compound & space group & method & HSE06 band gap [eV] & experiment \\
\hline
Fe3O4 & P21/m & HSE & 1.19 & - \\
O5 Ru1 V1 & C2/c & HSE & 1.69 & - \\
Fe2 O5 Sr3 & Immm & HSE & 2.23 & - \\
LiPtF6 & R-3 & HSE & 1.27 & - \\
TlCrS2 & R-3m & HSE & 0.25 & - \\
LiLaMnTe3 & Cmcm & HSE & 1.27 & - \\
H3 Na1 Ni1 & Pm-3m & HSE & 2.17 & - \\
CuO (cupric oxide) & P4_2/mmc & HSE & 2.71 & - \\
Ba3 Co2 Fe1 O8 & P2_1/m & HSE & 2.17 & - \\
Cl3 Li1 V1 & R3c & HSE & 3.96 & - \\
Be1 F4 Mn1 & I4_1/amd & HSE & 6.76 & - \\
Ir1 P1 Zr1 & Pnma & HSE & 0.00 & - \\
Na2 O6 Ru1 Ta1 & P2_1/c & HSE & 1.35 & - \\
Sr2MnOsO6 & P4/m & HSE & 0.00 & - \\
Cl3 Cs1 Mo1 & Cmcm & HSE & 2.05 & - \\
Cr1 Lu3 O6 & R-3 & HSE & 4.89 & - \\
Cs6Fe4O9 & P1 & HSE & 3.73 & - \\
As1 Cs2 Fe1 O5 & Ama2 & HSE & 4.19 & - \\
Cs3CoFe3O8 & P1 & HSE & 2.64 & - \\
Li2 Mn1 O4 Ti1 & I-4m2 & HSE & 1.34 & - \\
TlOsO4 & I41/a & HSE & 1.11 & - \\
Y4Ag4O9 & R3m & HSE & 0.71 & - \\
MnO2 & Fd-3m & HSE & 3.12 & MnO2 (phase not stated): band gap = 0.25 eV \\
Cs1 O3 Ru1 & P-6m2 & HSE & 2.57 & - \\